{"compound": "RhIr", "space_group": "#123", "method": "r2SCAN meta-GGA", "plasma frequency [eV]": 9.92, "rms Fermi velocity [×10⁵ m/s]": 7.10, "resistivity times mean free path [×10⁻¹⁶ Ω m²]": 3.70, "lowest plasma frequency [eV]": 9.67, "highest plasma frequency [eV]": 10.04, "resistivity times mean free path along best axis [×10⁻¹⁶ Ω m²]": 3.60}
{"compound": "Ba₂Pd₅Cu₅", "space_group": "#47", "method": "r2SCAN meta-GGA", "plasma frequency [eV]": 4.16, "rms Fermi velocity [×10⁵ m/s]": 6.65, "resistivity times mean free path [×10⁻¹⁶ Ω m²]": 19.6, "lowest plasma frequency [eV]": 3.96, "highest plasma frequency [eV]": 4.30, "resistivity times mean free path along best axis [×10⁻¹⁶ Ω m²]": 18.2}
{"compound": "Zr₂Pt₄Zn₃", "space_group": "#12", "method": "r2SCAN meta-GGA", "plasma frequency [eV]": 3.74, "rms Fermi velocity [×10⁵ m/s]": 5.43, "resistivity times mean free path [×10⁻¹⁶ Ω m²]": 20.1, "lowest plasma frequency [eV]": 2.60, "highest plasma frequency [eV]": 4.48, "resistivity times mean free path along best axis [×10⁻¹⁶ Ω m²]": 14.7}
{"compound": "Y₈Sb₃Te₄S", "space_group": "#166", "method": "r2SCAN+rVV10", "plasma frequency [eV]": 3.01, "rms Fermi velocity [×10⁵ m/s]": 5.02, "resistivity times mean free path [×10⁻¹⁶ Ω m²]": 29.1, "lowest plasma frequency [eV]": 2.84, "highest plasma frequency [eV]": 3.09, "resistivity times mean free path along best axis [×10⁻¹⁶ Ω m²]": 27.6}